Simulation summary

* Cu2Au4Zn5 (space group P2/m): DFT (r2SCAN) Cu 3d PDOS per atom integrated over occupied states 9.8, normalized first moment of the occupied Cu 3d projected density of states about E_F -2.79 eV, Au 5d PDOS per atom integrated over occupied states 9.8, normalized first moment of the occupied Au 5d projected density of states about E_F -5.24 eV, Zn 3d PDOS per atom integrated over occupied states 10, normalized first moment of the occupied Zn 3d projected density of states about E_F -7.76 eV
* Ba2LaYSe4 (space group P2/m): r2SCAN+rVV10 Ba 5p PDOS per atom integrated over occupied states 6.0, normalized first moment of the occupied Ba 5p projected density of states about E_F -14.43 eV, La 5d PDOS per atom integrated over occupied states 2.1, La 4f PDOS per atom integrated over occupied states 0.2, normalized first moment of the occupied La 4f projected density of states about E_F -2.89 eV, Y 4d PDOS per atom integrated over occupied states 2.0
* Rb2LaNpS4 (space group P2/m): r2SCAN+rVV10 Np 5f PDOS per atom integrated over occupied states 4.2, centroid of the occupied Np 5f PDOS (E_VBM = 0) -0.50 eV, S 3p PDOS per atom integrated over occupied states 4.8, centroid of the occupied S 3p PDOS (E_VBM = 0) -2.95 eV
* Fe5Si3O12 (space group Cc): r2SCAN+U Fe 3d PDOS per atom integrated over occupied states 5.9, centroid of the occupied Fe 3d PDOS (E_VBM = 0) -4.57 eV, Si 3p PDOS per atom integrated over occupied states 0.9, centroid of the occupied Si 3p PDOS (E_VBM = 0) -5.63 eV, O 2p PDOS per atom integrated over occupied states 5.2, centroid of the occupied O 2p PDOS (E_VBM = 0) -4.12 eV